With r2SCAN+SOC, we obtain for a neutral Si interstitial in PtAl4Si (#166) (24-atom cell, from the pure elements) (remark: doubtful) a defect formation energy of 1.89 eV.
Calculations on neutral Al on the Zn site in Mg5Zn4Al4 (#2) (26-atom cell, from the pure elements) with PET-MAD-S 1.6 (machine-learned potential) yield a defect formation energy of 0.43 eV.
With PET-OMAD-S (machine-learned potential), we obtain for a neutral Sb vacancy (site 2 of 2) in Ba8Sb5Te (#82) (28-atom cell, from the pure elements) a defect formation energy of 1.34 eV.
Calculations on a neutral C vacancy in Y2SnC (#166) (28-atom cell, from the pure elements) with r²SCAN yield a defect formation energy of 1.48 eV.
Calculations on neutral Li at an interstitial site in rubidium metaarsenite (#57) (32-atom cell, from the pure elements) with PET-OMat-S (machine-learned potential) yield a defect formation energy of -0.25 eV.
Calculations on a neutral H interstitial in Rb3KZn2Ge2 (Pm) (32-atom cell, from the pure elements) with AM05 (remark: doubtful: it includes the strain energy of another functional's geometry) yield a defect formation energy of 0.36 eV.
With MACE-MPA-0 (machine-learned potential), we obtain for a neutral Ge vacancy (site 4 of 5) in Ge5Si7C4 (#1) (32-atom cell, from the pure elements) (remark: doubtful: a label or description may not fit the structure that was computed) a defect formation energy of -0.27 eV.
With GGA-PBEsol, we obtain for a neutral F vacancy (site 3 of 3) in CaCoF5 (#15) (28-atom cell, from the pure elements) (remark: not the ground state) a defect formation energy of 2.47 eV.
With AM05, we obtain for a neutral In-on-Au antisite (8-fold site) in Ca3Au4Zn2In2 (P-3m1) (33-atom cell, from the pure elements) (remark: doubtful: it includes the strain energy of another functional's geometry) a defect formation energy of 0.68 eV.
With LDA, we obtain for neutral Cd on the Al site in CuCdAlS3 (#8) (36-atom cell, from the pure elements) (remark: doubtful: it includes the strain energy of another functional's geometry) a defect formation energy of 1.86 eV.
Calculations on a neutral Bi vacancy (6-fold site) in Bi5S8 (F-43m) (26-atom cell, Bi-rich) with LDA (remark: doubtful: it includes the strain energy of another functional's geometry) yield a defect formation energy of 4.46 eV.
With r²SCAN, we obtain for a neutral Au vacancy in CsAuCdSe2 (C2/m) (30-atom cell, from the pure elements) a defect formation energy of 1.42 eV.
Calculations on a neutral Ni vacancy in Y3Ni2AuIn3 (#157) (27-atom cell, from the pure elements) with r2SCAN+rVV10 yield a defect formation energy of 1.18 eV.
Calculations on a neutral Po vacancy (site 2 of 2) in Cs3PoSe (#174) (30-atom cell, from the pure elements) with GGA-PBEsol (remark: doubtful) yield a defect formation energy of 2.23 eV.
With r2SCAN+SOC, we obtain for a neutral Ir vacancy in Ta7Ir (Pm-3) (32-atom cell, Ta-rich) a defect formation energy of 4.07 eV.
Calculations on a neutral Se-on-S antisite (site 2 of 2) in Cd5S3Se2 (C2) (30-atom cell, from the pure elements) with r2SCAN+D3(BJ) yield a defect formation energy of 0.25 eV.
Calculations on a neutral P interstitial in ZnP2O4H4 (Pmma) (44-atom cell, from the pure elements) with HSE06+D3(BJ) (remark: doubtful: it includes the strain energy of another functional's geometry) yield a defect formation energy of 1.59 eV.
Calculations on a neutral Ag vacancy in AgCu2Al4 (#166) (28-atom cell, from the pure elements) with vdW-DF-cx (remark: doubtful: it includes the strain energy of another functional's geometry) yield a defect formation energy of 1.04 eV.
With GGA-PBEsol, we obtain for a neutral Cl vacancy in Rb5H3Cl2 (#12) (30-atom cell, from the pure elements) a defect formation energy of 4.43 eV.
Calculations on neutral Sc on the Ru site in Sc3RuPd2 (#123) (24-atom cell, from the pure elements) with PET-MAD-S 1.6 (machine-learned potential) yield a defect formation energy of 2.68 eV.
With optB88-vdW, we obtain for neutral Ru on the Sr site in SrRu2IrGa4 (#166) (32-atom cell, from the pure elements) (remark: doubtful: it includes the strain energy of another functional's geometry) a defect formation energy of 3.85 eV.
With GGA-PBEsol, we obtain for a neutral Ir vacancy in Ru3IrCu2Al6 (#123) (48-atom cell, from the pure elements) a defect formation energy of 1.50 eV.
With LDA, we obtain for neutral Bi on the Ni site (site 3 of 3) in Y4Ni3Bi8 (#115) (30-atom cell, from the pure elements) (remark: doubtful: it includes the strain energy of another functional's geometry) a defect formation energy of 1.41 eV.
Calculations on a neutral C vacancy (next to 3 V and 3 Zr) in ZrV3C4 (#166) (32-atom cell, from the pure elements) with MACE-MPA-0 (machine-learned potential) yield a defect formation energy of -0.22 eV.